PBEsol on rescaled r2SCAN geometries predicts that He bound to the Si vacancy in Mo3Si (Pm-3n) (He with 2 Mo and 4 Si neighbors, one Mo having left its site to become an antisite on the Si sublattice) (remark: not checked against measurements) has a ZPE-uncorrected E_bind(He_i–vacancy) with attraction taken as positive of 3.11 eV and an energy released when the vacancy captures an interstitial He atom (positive if exothermic, with r²SCAN zero-point correction) of 3.11 eV.
RPBE on rescaled r2SCAN geometries predicts that He trapped at a vacancy of Zr in ZrSi2 (Cmcm) (He next to 10 Si) (remark: not checked against measurements) has a ZPE-uncorrected E_bind(He_i–vacancy) with attraction taken as positive of 2.19 eV and an energy released when the vacancy captures an interstitial He atom (positive if exothermic, with r²SCAN zero-point correction) of 2.23 eV.